{"formula": "amorphous HfO2 with 6.7 OH per nm²", "case": "reaction [C6H6N]* + Hf(NO3)4 → NO3* + [C6H6N]Hf(NO3)3 at a full inhibitor layer of aniline (bound by aniline + OH* → C6H6N* + H2O; 4.2 per nm²), less one molecule per cell,, 1.19 nm² cell", "xc": "optB88-vdW//r²SCAN+rVV10", "remark": "not checked against measurements; from a constrained structure, not a true saddle; one patch of a glass that a learned potential made", "energy of the transition state with respect to the separated reactants [eV]": -0.12, "activation energy from the adsorbed state [eV]": 0.87}